First-principles data

formula & space group & case & method & calculated smallest direct gap [eV] \\
\hline
Li$_2$InSbSe$_4$ & I-4m2 & (100) facet, 5.6 Å film & HSE & 1.115 \\
ordered In$_{0.2}$Ga$_{0.2}$Al$_{0.6}$Sb(010) surface & Imm2 & 6.6 Å film & HSEsol & 0.932 \\
ordered Mg$_2$Si$_{0.25}$Sn$_{0.75}$ & Pm-3m & (111) facet, 3.8 Å film & GW (G0W0 from r2SCAN) & 1.222 \\
InAlAsSb & Pmn2$_1$ & (110) facet, 15.0 Å film & GGA-PBEsol & 0.890 \\